{"compound": "Mg2Cd2STe3", "space_group": "Cm, No. 8", "system": "-1.2% biaxial strain in the (001) plane", "method": "DFT (r2SCAN)", "lattice constant a [Å]": 14.68, "lattice constant b [Å]": 4.413, "lattice constant c [Å]": 7.824, "density [g/cm³]": 4.572, "mean distance to the nearest neighbour [Å]": 2.652, "shortest distance from S to its first shell of neighbours [Å]": 2.528}
{"compound": "gurimite (Ba3V2O8)", "system": "+1.5% uniaxial strain along [1-100]", "method": "DFT (r2SCAN)", "remark": "without LO-TO splitting", "highest zone-center phonon frequency [cm⁻¹]": 872}
{"compound": "SnPbGe2Si2", "space_group": "P-1", "method": "WC", "remark": "doubtful: it includes the strain energy of another functional's geometry", "formation energy [eV per atom]": 0.2}
{"compound": "AgLu2AsSe2", "space_group": "I-4m2, No. 119", "method": "optB88-vdW", "lowest optical phonon at the zone centre (negative if imaginary) [cm⁻¹]": 28.25}